Computed values

crystal & symmetry & method & formation energy [eV per atom] \\
\hline
LiCd$_{2}$AlTe$_{4}$ & #121 & HSE06 & -0.7 \\
Ag$_{2}$MgTe$_{2}$ & #164 & r2SCAN+rVV10 & -0.4 \\